Computed values

- hexagonal titanium monosulfide in P6̄m2, Sn_Ti defect, 1 of 18 replaced: GFN1-xTB (tight binding) (remark: doubtful: this method may have relaxed the cell to another structure than the given one) density of states within about 0.4 eV of the Fermi energy 2.712 states/eV per atom